Simulation summary

hydroxylated α-cristobalite SiO₂(101) (single silanols, 4.9 OH/nm²), band of the bend of CH bonded to two C and Ir (mixed with the twist of CH2 bonded to two C; the 3rd highest in wavenumber of 8 such; one mode per cell) at the reacting site after the step O-H* + Ir(EtCp)(cod) → O-Ir(cod)* + EtCpH (cod = 1,5-cyclooctadiene), 1.6 nm² supercell | DFT-PBEsol (remark: such values missed their lab check in r2SCAN+rVV10; another conformer than in r2SCAN+rVV10; the product may have lower forms) | band position (harmonic approximation) 1138 cm^-1